Computed values

Compound; Space group; Case; Theory; Remark; Smallest-magnitude principal value of the ³¹P hyperfine tensor [MHz]; Intermediate-magnitude principal value of the ³¹P hyperfine tensor [MHz]; Largest-magnitude principal value of the ³¹P hyperfine tensor [MHz]
zinc-blende GaAs; F-43m, No. 216; P-for-Ga substitution (P_Ga), charge +1, spin 1/2, about C3v symmetry, nucleus: P with 4 As at 2.42 to 2.46 Å, part of the defect, 2.46 Å from the atom with the most spin; HSE06; the isotropic part lacks core polarization; 2902; 2902; 2938
beta-Si3N4; -; P-for-N substitution (P_N), charge +1, spin 1/2, on the N site with 3 Si at a mean 1.73 Å, about C3h symmetry, nucleus: P with 3 Si at 2.12 to 2.13 Å, part of the defect and with the most spin; HSE06; "this charge is never the stable one; the isotropic part lacks core polarization"; -5.80; -5.80; 786